Calculations on K3IrC6N6 (space group Pbcn) with DFT-r2SCAN yield a number of electrons in occupied 2p states per N atom of 3.7 and a centre of gravity of the occupied N 2p states with respect to the top of the valence band of -2.02 eV. Calculations on Ga2Rh3Ti3 (space group R3m) with DFT-r2SCAN yield a G of 90.6 GPa, an elastic modulus of 233 GPa, a Poisson's ratio of 0.29, a theoretical density of 8.49 g/cm3, an inverse volume compressibility of 184 GPa and a universal anisotropic index of 0.21. Calculations on ZnSrGe (space group P63/mmc) with DFT-r2SCAN yield a mean Sr Bader volume of 20.3 Å3, a mean Zn Bader volume of 21.5 Å3 and a mean Ge Bader volume of 31.9 Å3. Calculations on ZnRuTaO6 (space group P42nm) with DFT-r2SCAN yield a cohesive energy including spin-orbit coupling of 5.53 eV/atom. With r2SCAN+rVV10, we obtain for ZnNa2Po2 (space group Ibam) a ΔHf of -0.68 eV/atom. Calculations on NaAg2ScBr6 (space group R3) with r2SCAN+rVV10 shifted to the HSE06 gap yield an ordinary index no at 589 nm (E ⊥ c) of 2.05 and a nc(589 nm) of 2.04. Calculations on Sn2Ga6Zn (space group C2/m) with DFT-r2SCAN yield a width of the photon-energy range with hyperbolic dispersion of 0.00 eV and an absorptive part ε2 of the interband dielectric function averaged from 800 to 2500 nm of 75. Calculations on Al4Fe3Mn (space group P4/mmm) with DFT-r2SCAN yield a main component Vzz of the EFG tensor at Mn of 5.32 ×10²¹ V/m², an EFG asymmetry parameter η at the Mn site of 0.00, a modulus of the manganese nuclear quadrupole coupling e²Qq/h of 42.4 MHz and a highest NQR transition frequency for Mn of 12.7 MHz. With DFT-r2SCAN, we obtain for molybdenum digermanide (space group P6222) a real relative permittivity (n² − k²) at 633 nm of 18 and an imaginary part of the relative permittivity at 633 nm of 28. Calculations on Cd4SeS3 (space group R3m) with r2SCAN+rVV10 yield a valence-band separation Ev1 − Ev2 of 0.00 eV. With DFT-r2SCAN, we obtain for BaTiSi2O7 (space group C2) a ΔHf of -3.10 eV/atom. Calculations on Ga3Ni2La (space group P6/mmm) with DFT-r2SCAN yield a distance between the nearest nickel and gallium atoms of 2.53 Å and a distance between the nearest lanthanum and nickel atoms of 3.07 Å. Calculations on PuLaRb2Se4 (space group P2/m) with r2SCAN+rVV10 yield a main component Vzz of the EFG tensor at La of 4.96 ×10²¹ V/m², an EFG asymmetry parameter η at the La site of 0.19, a modulus of the lanthanum nuclear quadrupole coupling e²Qq/h of 24.7 MHz and a highest NQR transition frequency for La of 5.28 MHz. With r2SCAN+rVV10, we obtain for C14H18N4O2 (space group P-1) an effective mass of holes at 6° to the a-axis of 4.1 m₀ and a hole effective mass mh* at 17° from [010] of 19 m₀. With DFT-r2SCAN, we obtain for TiZr4Sc3 (space group Pmm2) a 11 component of the elastic stiffness tensor in Voigt notation of 142 GPa, a 12 component of the elastic stiffness tensor in Voigt notation of 45.2 GPa, a 13 component of the elastic stiffness tensor in Voigt notation of 50.3 GPa, a 22 component of the elastic stiffness tensor in Voigt notation of 125 GPa, a 23 component of the elastic stiffness tensor in Voigt notation of 56.7 GPa and a 33 component of the elastic stiffness tensor in Voigt notation of 133 GPa. With DFT-r2SCAN, we obtain for Ag3PtLa4 (space group P4/mmm) a number of electrons in occupied 5d states per La atom of 2.2, a normalized first moment of the occupied La 5d projected density of states about EF of -2.01 eV, a number of electrons in occupied 4f states per La atom of 0.2, a normalized first moment of the occupied La 4f projected density of states about EF of -1.82 eV, a number of electrons in occupied 5d states per Pt atom of 8.9 and a normalized first moment of the occupied Pt 5d projected density of states about EF of -3.33 eV.